| formula | case | functional | remark | result |
|---|---|---|---|---|
| hexagonal La2O3 | Cr_{La}, net spin 1 μB at charge +4 and 0 μB at charge +3 | HISS + one-dimensional multiphonon theory with HSE06 coupling | an unsure charge correction; the host also self-traps holes; the repulsion is overstated; such values missed their lab check badly, and real capture can be far faster | hole trapping cross-section at 300 K, direct multiphonon mechanism, trap charge +3 before capture 5.6e-20 cm² |
| α-cristobalite SiO2(101) with 4.9 single silanols per nm² | C atom (in C5H13O2Si; bonded to 3 H and O; one of 2 alike) of the adsorbed product of the step O-H* + Si(nPr)(OMe)3 → O-Si(nPr)(OMe)2* + MeOH, coverage 0.61 per nm² | r2SCAN ΔSCF on r2SCAN+rVV10 geometries | not checked against measurements; the product may have lower forms | core-level C 1s binding-energy shift (relative to C bonded to 3 H and O in gaseous Si(nPr)(OMe)3, a mean over 3 such atoms) 0.13 eV; initial-state part of the C 1s shift (relative to C bonded to 3 H and O in gaseous Si(nPr)(OMe)3, a mean over 3 such atoms) 0.81 eV; final-state (screening) part of the C 1s shift (relative to C bonded to 3 H and O in gaseous Si(nPr)(OMe)3, a mean over 3 such atoms) -0.68 eV |